r²SCAN molecular dynamics run on amorphous Si2N2O with 1.7 NH2, 3.4 OH and 3.4 NH per nm², recoil ejection of O from the surface, kick along the outward normal to the O atom, which has 2 O-Si bonds to the surface and lies 2.79 Å below the highest atom, 1.18 nm² cell at 0 K, one trajectory after a recoil of 17.06 eV (remark: a learned potential made the glass) finished: m(O) within the atomic spheres at t = 3.79 fs = 0.00 μ_B, m(O) within the atomic spheres at t = 7.83 fs = 0.00 μ_B, m(O) within the atomic spheres at t = 11.72 fs = 0.00 μ_B, m(O) within the atomic spheres at t = 17.81 fs = 0.16 μ_B, m(O) within the atomic spheres at t = 25.45 fs = 1.12 μ_B, m(O) within the atomic spheres at t = 33.88 fs = 1.28 μ_B